DFT results

Q: What does r2SCAN on r2SCAN+rVV10 geometries give for a Co atom (in C12H10Co2O6; bonded to 5 C and Co, and to O of the surface) of reacted dicobalt hexacarbonyl tert-butylacetylene (rearranged) on clean m-HfO2(-111) (surface coverage 0.76 nm⁻²) (remark: other products may be lower; less sure, as electrons probably drifted into a level that the hole pulls down)?
A: The final-state partial charge on Co from Bader analysis, including the charge of the core hole is 0.62 e and the number of electrons gained by the adsorbate on core-hole formation from Bader analysis, which overestimates the charge transfer is 0.24.

Q: What does r2SCAN meta-GGA give for an Co atom added to borophosphosilicate glass (3 B : 2 P : 14 Si) (net charge +2, mean of per-cell minimum-energy sites) (remark: the glass is a bond-switching model)?
A: The Co Bader charge is 1.45 e and the spin moment of the whole cell (N↑ − N↓) is 3 μ_B.

Task: estimate the r2SCAN on r2SCAN+rVV10 geometries result for a Co atom (in C2CoO2; bonded to 2 C, and to 2 O of the surface) of the adsorbed product of the step O-H* + CoCp(CO)2 → O-Co(CO)2* + CpH on hydroxylated alpha-phase Al2O3 (0001) with 15.3 × 10¹⁴ bridging OH groups per cm² (surface coverage 0.73 nm⁻²) (remark: the product may have lower forms; less sure, as electrons probably drifted into a level that the hole pulls down).
Answer: final-state partial charge on Co from Bader analysis, including the charge of the core hole 0.73 e and number of electrons gained by the adsorbate on core-hole formation from Bader analysis, which overestimates the charge transfer 0.46